Simulation summary

TlBiNiCl6 in P312 by HSE06 -> calculated band gap 3.62 eV